First-principles data

- CaMg12 [I4/mmm]: r²SCAN volume-specific absorption cross-section σ_abs/V of a small sphere in H₂O (400–700 nm) 7.7 μm²/μm³, volume-specific absorption cross-section σ_abs/V of a small sphere in H₂O (700–1350 nm) 1.9 μm²/μm³
- Sr3Cu4Ga2 [C2/m]: r²SCAN product of resistivity and electron mean free path along the least favourable axis 57.1 ×10⁻¹⁶ Ω m²
- YCuZn [P-62m]: r²SCAN interband part of Im ε(ω) at a photon energy of 0.5 eV 88, interband part of Im ε(ω) at a photon energy of 0.75 eV 57, interband part of Im ε(ω) at a photon energy of 1 eV 33, interband part of Im ε(ω) at a photon energy of 1.25 eV 18, interband part of Im ε(ω) at a photon energy of 1.5 eV 14, interband part of Im ε(ω) at a photon energy of 2 eV 14
- NiF3 [R-3]: r2SCAN+U m_e* 3.00 m₀
- Ba3PbUS6 [R-3c]: r2SCAN+rVV10 largest sphere-integrated spin magnetisation 1.89 μB, relative energy of the lowest-lying non-altermagnetic spin structure (lowest altermagnet taken as zero) -17 meV per magnetic atom
- Ag2ZrAl [Fm-3m]: r²SCAN volume 18 Å³ per atom
- Rb2LiTlTe2 [Ibam]: r2SCAN+rVV10 abs(C_Q) for Li 0.034 MHz, highest Li NQR frequency 0.018 MHz, EFG V_zz (Tl) -7.06 ×10²¹ V/m², (V_xx − V_yy)/V_zz at the Tl site 0.26, EFG V_zz (Te) 4.87 ×10²¹ V/m², (V_xx − V_yy)/V_zz at the Te site 0.32
- Br3Cl [P-1]: r2SCAN+rVV10 EFG V_zz (Cl) 34.4 ×10²¹ V/m², (V_xx − V_yy)/V_zz at the Cl site 0.34, abs(C_Q) for Cl 67.9 MHz, highest Cl NQR frequency 34.6 MHz
- VHTe2 [R3m]: r2SCAN with spin–orbit coupling spin splitting of the valence band 19 meV, spin-splitting coefficient α_VB 0.62 eV Å, CB spin splitting 41 meV
- Mn4CuAlC2 [P-6m2]: r²SCAN DOS(E_F) 0.24 per eV per atom
- BiInGeO5 [C2/c]: r²SCAN avg. Bader charge (Bi) 2.02 e, avg. Bader charge (In) 2.02 e, avg. Bader charge (Ge) 2.43 e, avg. Bader charge (O) -1.29 e
- Sr3In2As4 [C2/c]: r2SCAN+rVV10 per-atom electron population of the occupied In(5s) states 1.0, DOS-weighted average of E − E_VBM over occupied In 5s states -6.38 eV, per-atom electron population of the occupied In(5p) states 1.8, per-atom electron population of the occupied As(4s) states 1.6, DOS-weighted average of E − E_VBM over occupied As 4s states -10.30 eV, per-atom electron population of the occupied As(4p) states 4.4